Calculated properties

1. rutile TiO2 (P42/mnm), vacancy of O, charge 0, spin 1, about C1 symmetry, nucleus: Ti with 6 O at 2.00 to 2.03 Å, with the most spin: r2SCAN on HSE06 geometries (remark: hardly checked against measurements for such a metal; much of the isotropic part may be the PAW potential's error; the orbital term is left out, and may be large; in a test radical the isotropic part was over 25% off the all-electron value) isotropic HFCC of titanium-47 4.33 MHz
2. β-Si₃N₄, titanium substitutional on silicon (TiSi), charge -2, spin 1, about Cs symmetry, nucleus: Ti with 5 N at 1.96 to 2.67 Å, part of the defect and with the most spin: PBEsol on HSE06 geometries (remark: transition-metal guests' couplings missed their lab check; much of the isotropic part may be the PAW potential's error; the orbital term is left out, and may be large) isotropic HFCC of titanium-47 21.0 MHz